Calculations on Tc incorporated on the Al sublattice in α-Al2O3 in R-3c, #167 (charge 0, spin 1, about C1 symmetry, nucleus: Tc with 6 O at 2.00 to 2.06 Å, part of the defect and with the most spin) with r²SCAN on HSE06 geometries (remark: transition-metal guests' couplings missed their lab check; the orbital term is left out, and may be large) yield an isotropic ⁹⁹Tc hyperfine coupling a of -364 MHz and a ⁹⁹Tc dipolar hyperfine constant b (A∥ = a + 2b) of 67.9 MHz. With DD-PBE0 on HSE06 geometries, we obtain for Tc incorporated on the Al sublattice in AlN (charge +1, spin 1/2, about Cs symmetry, nucleus: Tc with 4 N at 1.90 to 2.07 Å, part of the defect and with the most spin) (remark: transition-metal guests' couplings missed their lab check; the orbital term is left out, and may be large) an isotropic ⁹⁹Tc hyperfine coupling a of -295 MHz and a ⁹⁹Tc dipolar hyperfine constant b (A∥ = a + 2b) of 113 MHz. With PBEsol on HSE06 geometries, we obtain for Tc incorporated on the Mg sublattice in MgO (charge +3, spin 1, about D4h symmetry, nucleus: Tc with 6 O at 1.93 to 2.01 Å, part of the defect and with the most spin) (remark: transition-metal guests' couplings missed their lab check; the orbital term is left out, and may be large) an isotropic ⁹⁹Tc hyperfine coupling a of -231 MHz and a ⁹⁹Tc dipolar hyperfine constant b (A∥ = a + 2b) of 63.1 MHz.